DFT results

At the r2SCAN meta-GGA level, orthorhombic Ga7Ge2 (space group Pmma) shows a density of 6.12 g/cm³, an energy above competing phases of 121 meV/atom, a cohesive energy of 2.95 eV/atom and a states at Fermi level of 0.30 per eV per atom.
According to r2SCAN meta-GGA, BaPrInTiO6 (space group Pc) has a density of 6.68 g/cm³ and an energy above competing phases of 25 meV/atom.
According to r2SCAN meta-GGA, orthorhombic LiLaV2O6 (space group Cmmm) has a density of 5.14 g/cm³, an energy above competing phases of 106 meV/atom, a cohesive energy of 6.09 eV/atom and a states at Fermi level of 0.26 per eV per atom.
At the r2SCAN meta-GGA level, orthorhombic SrSc2SiO6 (space group Pnma) shows a density of 4.18 g/cm³, an energy above competing phases of 52 meV/atom and a cohesive energy of 6.67 eV/atom.
According to r2SCAN meta-GGA, ZnHfO3 (space group R3c) has a density of 8.40 g/cm³, an energy above competing phases of 70 meV/atom and a cohesive energy of 6.14 eV/atom.
At the r2SCAN meta-GGA level, LiAgFeNbO5 (space group C2) shows a density of 5.22 g/cm³, an energy above competing phases of 58 meV/atom and a cohesive energy of 5.30 eV/atom.
According to r2SCAN meta-GGA, monoclinic SrCu2F6 (space group P2_1/c) has a density of 4.53 g/cm³, an energy above competing phases of 14 meV/atom and a cohesive energy of 4.28 eV/atom.
According to r²SCAN+rVV10, trigonal Sn2Se7 (space group P-31m) has a density of 5.68 g/cm³ and a cohesive energy of 3.10 eV/atom.
At the r²SCAN+rVV10 level, monoclinic Cd4AlPTe4 (space group P2_1) shows a density of 5.44 g/cm³, an energy above competing phases of 60 meV/atom and a cohesive energy of 2.76 eV/atom.
According to DFT (PBEsol), orthorhombic Cu5Ga3 (space group Pmm2) has a density of 8.71 g/cm³, an energy above competing phases of 36 meV/atom and a states at Fermi level of 0.23 per eV per atom.
At the r²SCAN+U+rVV10 level, rhombohedral MnBr2 (space group R-3) shows a density of 4.35 g/cm³ and an energy above competing phases of 45 meV/atom. In the lab, MnBr2 (hexagonal, P-3m1) shows a density of 4.39 g/cm³.
According to r2SCAN meta-GGA, monoclinic NbO2 (space group P2_1/c) has a density of 5.90 g/cm³, an energy above competing phases of -22 meV/atom and a cohesive energy of 6.83 eV/atom. As measured, NbO2 (I41/a) has a density of 5.9 g/cm³ (X-ray). As measured, NbO2 (tetragonal, I41/a) has a cohesive energy of 6.9272 eV per atom (0 K).
According to r²SCAN+rVV10, triclinic PtHf2S5 (space group P1) has a density of 6.96 g/cm³, an energy above competing phases of 35 meV/atom, a cohesive energy of 5.81 eV/atom and a states at Fermi level of 0.09 per eV per atom.
According to r2SCAN meta-GGA, trigonal Nb3Fe8Zn (space group P3m1) has a density of 8.29 g/cm³, an energy above competing phases of 56 meV/atom, a cohesive energy of 4.83 eV/atom and a states at Fermi level of 0.66 per eV per atom.
According to r²SCAN+U, tetragonal ZrV6O8 (space group I-42m) has a density of 5.32 g/cm³ and an energy above competing phases of 87 meV/atom.
At the r2SCAN meta-GGA level, orthorhombic MgTa (space group Cmme) shows a density of 8.67 g/cm³, an energy above competing phases of 56 meV/atom, a cohesive energy of 4.78 eV/atom and a states at Fermi level of 0.81 per eV per atom.
According to r²SCAN+rVV10, cubic Ag3Sn7 (space group Im-3m) has a density of 7.77 g/cm³, a cohesive energy of 3.20 eV/atom and a states at Fermi level of 0.528 per eV per atom.
At the r2SCAN meta-GGA level, TaV2C2 (space group C2/m) shows a density of 9.15 g/cm³, an energy above competing phases of 85 meV/atom, a cohesive energy of 7.08 eV/atom and a states at Fermi level of 0.53 per eV per atom.
At the r²SCAN+rVV10 level, rhombohedral Ni2ZnAs2 (space group R3m) shows a density of 7.69 g/cm³, an energy above competing phases of 42 meV/atom, a cohesive energy of 3.77 eV/atom and a states at Fermi level of 0.43 per eV per atom.
At the r²SCAN+rVV10 level, In2TeS5 (space group P3m1) shows a density of 4.51 g/cm³, an energy above competing phases of 45 meV/atom and a cohesive energy of 3.33 eV/atom.
At the r2SCAN meta-GGA level, triclinic Ba3Y2P4 (space group P-1) shows a density of 4.04 g/cm³, an energy above competing phases of 102 meV/atom, a cohesive energy of 4.52 eV/atom and a states at Fermi level of 0.01 per eV per atom.
At the r²SCAN+rVV10 level, 1T-SnS2 shows a density of 4.39 g/cm³, an energy above competing phases of -86 meV/atom and a cohesive energy of 3.73 eV/atom. In experiments on it, the density is 4.47 g/cm³ and the cohesive energy is 3.49 eV per atom (heats of formation).
According to r2SCAN meta-GGA, NiGaAl (space group F-43m) has a density of 5.81 g/cm³, an energy above competing phases of 82 meV/atom, a cohesive energy of 4.09 eV/atom and a states at Fermi level of 0.40 per eV per atom.
According to DFT (PBEsol), cubic Zr2FeZn (space group Fm-3m) has a density of 7.54 g/cm³, an energy above competing phases of 92 meV/atom and a states at Fermi level of 0.70 per eV per atom.
At the r²SCAN+rVV10 level, trigonal V2AlAs3 (space group P3m1) shows a density of 5.24 g/cm³, a cohesive energy of 4.27 eV/atom and a states at Fermi level of 0.432 per eV per atom.
According to r²SCAN+U, orthorhombic SrFe2O5 (space group Pbam) has a density of 4.59 g/cm³ and an energy above competing phases of 139 meV/atom.
According to r²SCAN+U+rVV10, monoclinic Ni2SnO5 (space group P2/c) has a density of 6.33 g/cm³.
At the r²SCAN+rVV10 level, triclinic LaAg3SnO5 (space group P-1) shows a density of 7.00 g/cm³, an energy above competing phases of 146 meV/atom and a cohesive energy of 4.66 eV/atom.
According to r2SCAN meta-GGA, triclinic BaCr2Te4 (space group P-1) has a density of 5.44 g/cm³, an energy above competing phases of 25 meV/atom and a cohesive energy of 3.49 eV/atom.
According to r²SCAN+rVV10, monoclinic Zr2O3(CO3) (space group P2_1/c) has a density of 4.89 g/cm³, an energy above competing phases of 1 meV/atom and a cohesive energy of 7.08 eV/atom.
According to r2SCAN meta-GGA, rhombohedral SrSc2TiS6 (space group R-3) has a density of 2.84 g/cm³, an energy above competing phases of 30 meV/atom and a cohesive energy of 5.26 eV/atom.
At the r²SCAN+U level, orthorhombic FeO3 (space group I222) shows a density of 3.24 g/cm³ and an energy above competing phases of 335 meV/atom.